Calculated properties

compound	space group	case	functional	remark	highest Γ-point phonon frequency [cm-1]	experiment
M'-YTaO₄	P2/c	biaxial ε∥ = +1.6%, (001) plane	GGA-PBE	without LO-TO splitting	776	unstrained YTaO4 (M' (modified monoclinic), P2/c): highest zone-centre phonon = 818 cm⁻¹ (powder, Raman-active modes only, Raman spectroscopy)
Al5 As2 P3	Imm2	-	GGA-PBEsol	without LO-TO splitting	436	-
Si5 Sn1	Imm2	at a pressure of 1.5 GPa	GFN1-xTB (tight binding)	without LO-TO splitting	493	-
Hf1 N6 Nb2 Zr3	P3m1	-	PET-OMat-S (machine-learned potential)	without LO-TO splitting	523	-